Computed values

Within PBEsol, Al4GeO8 in C2/m is found to have a speed of sound (shear waves, polycrystal) of 5.021 km/s and a θD from elastic constants of 772.7 K.
A (010)-oriented surface of manganese cobalt silicide MnCoSi in Pnma (7.1 Å film) was studied in LDA, where its magnetization M equals 1.15 μB/atom.
Within PET-OMAD-S (machine-learned potential), a neutral Al monovacancy (VAl) (site 2 of 5) in Cu-Al compound CuAl5 in P-3m1 (48-atom cell, Al-rich) is found to have a formation enthalpy of 0.69 eV.
The (010) surface of Y2Re2AlSb in Amm2 (6.3 Å film) was studied in PBEsol, where its ⟨dNN⟩ equals 2.658 Å, its film thickness measured between the outermost atomic centers equals 4.482 Å and its shortest interatomic distance equals 2.353 Å.